First-principles data

formula & space group & system & method & remark & result \\
\hline
Ba₂Au₇Bi & P-4m2 & Sb substituting for Bi, 1 out of 4 & DFT (r2SCAN) & - & unit cell dimension a 4.550 Å; c-axis lattice parameter 12.16 Å; mean distance between the dopant and its 8 nearest neighbours 3.017 Å; change in average atomic volume -0.367 % \\
OsAl & Pm-3m & (110) surface, 6.4 Å film & HSEsol & - & work function φ 4.88 eV \\
Y₂Ga₂Se & R-3m & - & SevenNet-0 (machine-learned potential) & - & lowest optical phonon frequency at Γ (imaginary shown as negative) 81.28 cm-1 \\
Cs₂PbSn₂Te₄ & C2/m & (010) face, 4.4 Å thick film & DFT (r2SCAN) & - & VBM depth below vacuum 4.62 eV \\
HfZrTiTeSe₅ & Cm & - & optPBE-vdW & - & electronic density of states near the Fermi level (within about 0.4 eV) 0.305 states/eV per atom \\
1T-SnSe₂ & - & W substituting for Sn, 1 out of 9 & SCAN & doubtful: it includes the strain energy of another functional's geometry & substitution energy E_sub 1.13 eV \\
Ba₂PdSe & R-3m & neutral missing Ba atom, 28 atoms per supercell & DFT (r2SCAN) & - & maximum spin magnetic moment on a single atom 0.195 μ_B \\
Ti2Co2Cu & P4/mbm & (100) surface, 10.0 Å film & DFT (PBEsol) & - & work function φ 3.99 eV \\
Au₃Ag₇In₂ & P3m1 & neutral antisite Au on the Ag sublattice (site 3 of 7), 48 atoms per supercell & hybrid DFT (HSE06) & - & electronic density of states near the Fermi level (within about 0.4 eV) 0.281 states/eV per atom \\
Ca₄Al₆O₁₃ & I-43m & In substituting for Ca, 1 out of 8 & rSCAN & - & theoretical widest band gap in the vicinity of the Fermi level 2.527 eV; theoretical energy of the lowest unoccupied state relative to the highest occupied state 0.636 eV \\
NbOBr₂ & P-1 & nanosheet, 2L & HSE12s & - & VBM depth below vacuum 6.50 eV \\
4Hb-TaSe₂ & P6₃/mmc & Ni substituting for Ta (site 2 of 2), 1 out of 12 & hybrid DFT (HSE06) & doubtful: it includes the strain energy of another functional's geometry & substitution energy E_sub 2.30 eV \\
SnSi₅C₆ & C222 & P substituting for C (next to 4 Si), 1 out of 12 & DFT (r2SCAN) & - & unit cell dimension a 4.543 Å; b-axis length 13.57 Å; c-axis lattice parameter 4.545 Å; mean distance between the dopant and its 4 nearest neighbours 2.181 Å; change in average atomic volume 4.818 % \\
InGa₂As₂Sb & Imm2 & - & DFT (PBEsol) & - & mean atomic volume 26.4 Å³ per atom \\
TaIr₅ & Cmmm & neutral missing Ir atom (site 2 of 3), in the tantalum-rich limit, using a cell of 36 atoms & DFT (PBEsol) & doubtful & E_f 1.97 eV \\
Au₇CuIn₂Sb₂ & Fmmm & Ag substituting for Au (6-fold site), 1 out of 14 & DFT-LDA & doubtful: it includes the strain energy of another functional's geometry & substitution energy E_sub 0.41 eV \\